According to r²SCAN on r²SCAN+rVV10 geometries, one H2 molecule in amorphous GeSe2 (at one cell's lowest site, centred 3.56 Å from the nearest atom of the undisturbed glass, closest contact H to Se 3.33 Å) (remark: not checked against measurements; a learned potential made the glass) has an insertion energy (from the gas phase, negative when bound) of -0.04 eV.